Calculated properties

Q: What does DFT (r2SCAN) give for TaIr2 (space group Cmmm) (-4.5% uniaxial strain along [100])?
A: The longest distance from Ir to its first shell of neighbours is 2.941 Å and the mean transverse strain is 1.665 %.

Task: estimate the DFT (r2SCAN) result for CaIrPb2 (space group Cmcm) (-2% biaxial strain in the (001) plane).
Answer: longest distance from Ir to its first shell of neighbours 3.171 Å and strain normal to the (001) plane 2.811 %

Q: What does DFT (r2SCAN) give for Nb5Ir7 (space group Pmm2)?
A: The longest distance from Ir to its first shell of neighbours is 2.921 Å.

Task: estimate the DFT (PBEsol) result for Ru2Ir3Co (space group Amm2) (-1% uniaxial strain along [100]).
Answer: longest distance from Ir to its first shell of neighbours 2.763 Å and mean transverse strain 0.268 %

Q: What does DFT (PBEsol) give for Ir3Fe (space group Cmcm) (-1% biaxial strain in the (001) plane)?
A: The longest distance from Ir to its first shell of neighbours is 2.712 Å and the strain normal to the (001) plane is 0.741 %.

Task: estimate the DFT (r2SCAN) result for NiIr5 (space group Cmmm) (-1% biaxial strain in the (001) plane).
Answer: longest distance from Ir to its first shell of neighbours 2.706 Å and strain normal to the (001) plane 0.971 %

Q: What does DFT (r2SCAN) give for Ba3NiRu2Ir3As6 (space group F222) (+1.2% biaxial strain in the (100) plane)?
A: The longest distance from Ir to its first shell of neighbours is 2.441 Å and the strain normal to the (100) plane is -0.792 %.

Q: What does DFT (r2SCAN) give for Y7Ir2Te2 (space group Imm2) (+1% biaxial strain in the (010) plane)?
A: The longest distance from Ir to its first shell of neighbours is 3.119 Å and the strain normal to the (010) plane is -0.881 %.